{"formula": "ordered Cd0.75Hg0.25S", "sg": "R3m, no. 160", "case": "+3% biaxial strain in the (11-20) plane, other dimensions held", "xc": "PBEsol", "onset of strong absorption (10 per μm) [eV]": 2.092, "reflectance at 589 nm [%]": 23.86, "refractive index at 589 nm": 2.818, "extinction coefficient at 589 nm": 0.475, "refractive index at 193 nm": 1.962, "extinction coefficient at 193 nm": 1.432}